Simulation summary

Within WC, Pb on the Sb site (site 1 of 2) in tetragonal scandium bismuth antimonide Sc$_8$BiSb$_5$ (I$\bar{4}$, no. 82) (1 in 10) is found to have a density of states within about 0.4 eV of the Fermi level of 0.971 states/eV per atom.

Within HSE03, a (1 0 0)-oriented surface of tetragonal Ba$_2$AgSbO$_6$ (I4/m, no. 87) (8.4 Å film) is found to have an ionization energy of 6.36 eV.

Within mBEEF, a neutral Pd vacancy in Co3PdN (Pm-3m) (40-atom cell, from the pure elements) (remark: doubtful: it includes the strain energy of another functional's geometry) is found to have a formation energy of 1.16 eV.

A two-dimensional structure of monoclinic W$_2$Mo$_3$S$_9$Se (Cm, no. 8) (1 layer) was studied in rVV10 (remark: doubtful), where its electron affinity equals 4.20 eV.

A neutral Ru monovacancy (3-fold site) in orthorhombic tantalum ruthenium boride TaRuB (Pmma, no. 51) (36-atom cell, from the pure elements) was studied in SOGGA11 (remark: doubtful: it includes the strain energy of another functional's geometry), where its formation energy equals 1.58 eV.

A (1 1 0)-oriented surface of cubic intermetallic YRhPdIn (F$\bar{4}$3m, no. 216) (9.4 Å film) was studied in MGGAC, where its density of states within about 0.2 eV of the Fermi level equals 0.527 states/eV per atom.

Within PBEsol, Hf substituting for Ba in cubic BaZrO3 (Pm-3m) (1 in 8) (remark: doubtful: the moment doesn't fit the electron count, so bands are partly filled on this k-mesh) is found to have a net spin moment of the cell of 1.069 μB and a largest spin moment on one atom of 0.250 μB.

Within HSE06, a (1 1 0)-oriented surface of tetragonal intermetallic YTi$_2$Co$_3$ (P4/mmm, no. 123) (8.4 Å film) is found to have a density of states within about 0.2 eV of the Fermi level of 0.674 states/eV per atom.

Al on the Si site in orthorhombic Fe$_5$B$_2$Si (Fmmm, no. 69) (1 in 4) was studied in PBEsol, where its lattice constant a equals 7.718 Å, its lattice constant b equals 7.718 Å, its lattice constant c equals 10.12 Å, its mean distance from the doped site to its 10 nearest neighbours equals 2.408 Å and its change in volume per atom equals 0.843 %.

Within PBEsol, the (100) surface of La3FeC3 (Cmcm) (8.6 Å film) is found to have a mean distance to the nearest neighbour of 2.059 Å, a distance between the film's outermost nuclei of 7.932 Å and a shortest distance between two atoms of 1.781 Å.

Within rSCAN, Os substituting for Ru in RuSn2 (I4/mcm) (25% Os) is found to have a density of states within about 0.4 eV of the Fermi level of 0.605 states/eV per atom.

Within PBEsol, As on the Si site (5-fold site) in orthorhombic calcium platinum gallium silicide Ca$_2$Pt$_4$GaSi$_3$ (C222, no. 21) (1 in 9) is found to have a substitution energy of 0.55 eV.

Al2Se2S (P1) was studied in r2SCAN, where its volume equals 24.2 Å³/atom.

Within LDA+U, a (1 0 0)-oriented surface of orthorhombic magnesium zinc sulfide Mg$_2$Zn$_3$S$_5$ (Imm2, no. 44) (3.9 Å film) (remark: doubtful: it includes the strain energy of another functional's geometry) is found to have a surface energy of 0.55 J/m2.

A neutral Ta-on-Nb antisite (site 2 of 2) in rhombohedral tantalum niobium tungsten sulfide TaNb$_2$WS$_8$ (R3m, no. 160) (36-atom cell, from the pure elements) was studied in r2SCAN+SOC (remark: doubtful: it includes the strain energy of another functional's geometry), where its formation energy equals 0.01 eV.

The (100) surface of Au3Ge2 (P-1) (19.5 Å film) was studied in BEEF-vdW (remark: doubtful: it includes the strain energy of another functional's geometry), where its surface energy equals 0.48 J/m2.

Au on the Pt site (4-fold site) in orthorhombic calcium tantalum platinum silicide Ca$_2$TaPt$_3$Si$_4$ (C222, no. 21) (1 in 9) was studied in r2SCAN, where its density of states within about 0.4 eV of the Fermi level equals 0.384 states/eV per atom.

tetragonal silver mercury aluminum telluride AgHg$_2$AlTe$_4$ (I$\bar{4}$2m, no. 121) was studied in r2SCAN, where its hole mass (harmonic mean over directions) equals 0.133 m_e, its shear modulus (Hill average) equals 15.55 GPa, its Young's modulus (Hill average) equals 41.66 GPa, its elastic constant C11 equals 56.83 GPa, its elastic constant C12 equals 36.43 GPa and its elastic constant C13 equals 37.31 GPa.

A (1 0 0)-oriented surface of tetragonal CuIn$_2$AsTe$_2$ (I$\bar{4}$m2, no. 119) (8.7 Å film) was studied in GAM (remark: doubtful: it includes the strain energy of another functional's geometry), where its surface energy equals 0.30 J/m2.

Within HSE06, Al on the Ge site (site 1 of 3) in monoclinic titanium niobium germanide Ti$_3$Nb$_3$Ge$_4$ (C2, no. 5) (1 in 12) is found to have a substitution energy of 0.81 eV.

orthorhombic intermetallic WMoIrRh (Pmmm, no. 47) was studied in r2SCAN+SOC, where its density of states within about 0.4 eV of the Fermi level equals 0.523 states/eV per atom.

Within PBEsol, orthorhombic Ga$_2$Al$_2$P$_3$As (Cmm2, no. 35) is found to have a shear modulus (Hill average) of 47.08 GPa, a Young's modulus (Hill average) of 118.6 GPa, a Poisson's ratio (Hill average) of 0.259, a Vickers hardness (empirical estimate) of 7.110 GPa, a longitudinal speed of sound in a polycrystal of 6.351 km/s and a transverse speed of sound in a polycrystal of 3.621 km/s.

Al substituting for Pb (site 4 of 4) in Pb7STe6 (P-1) (1 in 14) was studied in rev-vdW-DF2 (remark: doubtful: it includes the strain energy of another functional's geometry), where its substitution energy equals 0.47 eV.

I on the Te site in monoclinic Hf$_3$TiSe$_6$Te$_2$ (P2/m, no. 10) (1 in 4) was studied in LDA, where its density of states within about 0.4 eV of the Fermi level equals 0.378 states/eV per atom.

Fe on the Co site (site 4 of 4) in trigonal intermetallic CoCu (P3m1, no. 156) (6.25% Fe) was studied in HSE06 (remark: doubtful: the run may have ended in a false, metastable or unconverged electronic or spin state), where its density of states within about 0.4 eV of the Fermi level equals 0.274 states/eV per atom, its spin polarisation near the Fermi level equals -14.17 %, its net spin moment of the cell equals 30.16 μB and its largest spin moment on one atom equals 3.276 μB.

The (001) surface of Ti5VGa6 (Immm) (17.5 Å film) was studied in PBEsol, where its surface energy equals 1.58 J/m2.

A (1 0 0)-oriented surface of tetragonal intermetallic Y$_4$Ru$_3$Ni (I4/mmm, no. 139) (7.1 Å film) was studied in PBEsol, where its work function equals 3.84 eV.

Within r2SCAN, As on the S site (next to 4 Ge and 2 Sn) in monoclinic SnGe$_2$STe$_2$ (Pm, no. 6) (1 in 4) (remark: doubtful: the cells may differ in a second way, such as a distortion that only some of them made, so their differences needn't come from the stated change) is found to have a lattice constant a of 7.135 Å, a lattice constant b of 4.117 Å, a lattice constant c of 11.16 Å, a mean distance from the doped site to its 6 nearest neighbours of 2.875 Å and a change in volume per atom of -4.437 %.

Within PET-OMat-S (machine-learned potential), triclinic rubidium chloride RbCl$_3$ (P$\bar{1}$, no. 2) is found to have a volume of 43.2 Å³/atom.

Within r2SCAN+D3(BJ), a neutral Mg-on-Sr antisite in SrMgAgAl2 (Imm2) (25-atom cell, from the pure elements) is found to have a formation energy of 1.89 eV.

Sr on the K site in tetragonal potassium sodium zinc fluoride K$_2$NaZnF$_6$ (I4/m, no. 87) (1 in 6) was studied in SG4, where its density of states within about 0.4 eV of the Fermi level equals 0.540 states/eV per atom.

Within LDA (VWN), tetragonal intermetallic Cr$_2$Co (I4/mmm, no. 139) is found to have a density of states within about 0.4 eV of the Fermi level of 0.984 states/eV per atom.